We ran r2SCAN-D4/SMD//B3LYP-D4 on the cleavage of the Si–N bond of the silicon nitride cluster model SiF₃-N(SiH₃)₂ by HF in aqueous solution (microsolvated by 6 extra waters, 1 mol/L etchant, associative route) (remark: this method missed its lab check) and found that its G(INT4, adduct) − G(separated reactants) at 25 °C is -28.9 kJ mol⁻¹, its Gibbs energy at 25 °C of the fifth transition state, in which the silicon–nitrogen bond breaks, measured from the separate reactants is -16.8 kJ mol⁻¹ and its Gibbs energy ΔG of the post-reactive complex relative to the reactants at infinite separation (25 °C) is -32.7 kJ mol⁻¹.
When the aqueous cleavage of the B-N bond of B(NH2)(OH)-NHB(NH2)2 (a cluster model of boron nitride) by water (3 further explicit waters, in pure water, associative path) is calculated with PBE0-D3(BJ)/SMD//B3LYP-D4 (remark: this method missed its lab check), the G(INT4, adduct) − G(separated reactants) at 25 °C is 24.3 kJ mol⁻¹, the Gibbs energy at 25 °C of the fifth transition state, in which the boron–nitrogen bond breaks, measured from the separate reactants is 38.4 kJ mol⁻¹ and the Gibbs energy ΔG of the post-reactive complex relative to the reactants at infinite separation (25 °C) is -12.6 kJ mol⁻¹.